{"compound": "nitrogen-doped Si₃Ge (P-4m2) containing 2.5×10²⁰ cm⁻³ of substitutional N_Si (0.694% of that sublattice)", "system": "ordered alloy, periodic array of neutral dopants, site beside 4 Si, at the undoped r2SCAN lattice, site symmetry m, no spin-orbit coupling", "method": "LAK on r2SCAN geometries", "remark": "not checked against measurements", "energy of the conduction valley at 0.33 of the way from Γ to Z relative to the band edge (undoped host) [eV]": 0.156, "change on doping in the energy of the conduction valley at 0.33 of the way from Γ to Z relative to the band edge [eV]": 0.020}